{"formula": "WSe2", "case": "sheet, +2.4% biaxial strain in its plane", "xc": "DFT-PBE", "energy relative to the unstrained cell [meV/atom]": 15.73, "mean in-plane stress, positive in tension [N/m]": 3.164}
{"formula": "Cu4InAu3Sn4", "sg": "P4mm", "case": "+1.6% biaxial strain in the (001) plane", "xc": "PET-OMAD-S (machine-learned potential)", "energy relative to the unstrained cell [meV/atom]": 2.815, "mean in-plane stress, positive in tension [GPa]": 1.465}
{"formula": "LiNbO3-type GeO3Zn", "case": "ε_biax = +2% in the (0001) plane, all other strains zero", "xc": "PBE+D3", "energy relative to the unstrained cell [meV/atom]": 11.64, "mean in-plane stress, positive in tension [GPa]": 8.904}
{"formula": "W2MoS6", "sg": "P3m1", "case": "+1.5% biaxial strain in the (0001) plane", "xc": "GFN1-xTB (tight binding)", "remark": "doubtful: it relaxed to a cell whose proportions differ from the given one's by over 8%", "energy relative to the unstrained cell [meV/atom]": 5.260, "mean in-plane stress, positive in tension [GPa]": 3.222}
{"formula": "C7GeSi6", "sg": "#160", "case": "ε_[11-20] = +1%, uniaxial", "xc": "PET-OMAD-S (machine-learned potential)", "energy relative to the unstrained cell [meV/atom]": 1.337, "uniaxial stress, positive in tension [GPa]": 4.094}
{"formula": "RbKDy2S4", "sg": "C2/m", "case": "-3% biaxial strain in the (001) plane", "xc": "SevenNet-0 (machine-learned potential)", "energy relative to the unstrained cell [meV/atom]": 14.60, "mean in-plane stress, positive in tension [GPa]": -2.983}
{"formula": "AlGaInN3", "sg": "#156", "case": "ε_biax = +1.5% in the (0001) plane, all other strains zero", "xc": "PET-MAD-S 1.6+D3(BJ) (machine-learned potential)", "energy relative to the unstrained cell [meV/atom]": 7.250, "mean in-plane stress, positive in tension [GPa]": 6.078}
{"formula": "YSc4N5", "sg": "Immm", "case": "-2% biaxial strain in the (100) plane", "xc": "DFT-PBE", "energy relative to the unstrained cell [meV/atom]": 13.94, "mean in-plane stress, positive in tension [GPa]": -9.215}